Computed values

## hexagonal MgReC2 (space group No. 194)
r2SCAN results
volumetric mass density: 9.34 g/cm3
energy above the convex hull of competing phases: 326 meV atom⁻¹
cohesive energy (E_coh): 5.83 eV/atom
DOS at EF: 0.51 per eV per atom

## orthorhombic SrCaMgPd2 (space group No. 62)
r2SCAN results
r2SCAN square-wire resistivity ρ (w = 8 nm, T = 300 K): 36.9 uOhm cm

## monoclinic CuAu2NbTeSe3 (space group No. 8), temperature: 600, bands: hse06, carriers: electrons, doping: 19
strained cells' stresses (r²SCAN) results
P-wave modulus M as provided to AMSET: 61 GPa

## orthorhombic CsLiZrS3 (space group No. 63)
HSEsol results
average volume per atom: 23.6 Å³/atom